DFT results

According to r2SCAN on r2SCAN+rVV10 geometries, a surface Mo atom (bonded to O, H and 10 Mo; 1.2 Å below the adsorbate-free surface's top heavy atom) beside reacted Ta(NMe2)5 (split into C8H24N4Ta (on Mo and O) and C2H6N (on Mo)) on Mo(110) with half a monolayer of O adsorbed at three-fold hollows in a (2×1) pattern (areal coverage of 0.89 per square nanometer) (remark: other products may be lower) has a Bader charge on Mo in the ground state of 0.35 e and a q_Bader(Mo) with the core hole (hole charge included) of -0.09 e.